Q: What does r²SCAN ΔSCF on r²SCAN+rVV10 geometries give for a surface O atom (bonded to H and Hf, and to Si of the adsorbate; accepting an H bond from O; level with the adsorbate-free surface's top heavy atom) beside intact adsorbed SiF2 on a-HfO2 (6.7 OH/nm²) (coverage 0.84 per nm²) (remark: its lab check passed, but had no case like this; one small patch, and a learned potential made the glass)?
A: The O 1s core-level binding energy (CLBE, from the surface's pre-adsorption vacuum level, aligned to one measured peak) is 537.39 eV, the oxygen 1s core-electron binding energy shift (ΔCEBE) from the same level in the substrate is 3.04 eV, the O 1s core-level shift excluding final-state screening, relative to the same line of the substrate is 1.62 eV and the final-state relaxation term in BE(O 1s) − BE(substrate O 1s) is 1.42 eV.

Task: estimate the PBEsol ΔSCF on r²SCAN+rVV10 geometries result for a surface O atom (bonded to H and Si, and to Mg of the adsorbate; level with the adsorbate-free surface's top heavy atom; one of 2 alike) beside the adsorbed product of the step O-Mg(C5H5)* + O3 → O-Mg(C5H5O3)* (earlier: MgCp2 binds at O-H and loses Cp as CpH) on (101) surface of α-cristobalite SiO2 with a single-silanol density of 4.9 nm⁻² (coverage 0.61 per nm²) (remark: its lab check passed, but had no case like this; the product may have lower forms).
Answer: O 1s core-level binding energy (CLBE, from the surface's pre-adsorption vacuum level, aligned to one measured peak) 539.00 eV and oxygen 1s core-electron binding energy shift (ΔCEBE) from the same level in the substrate 1.06 eV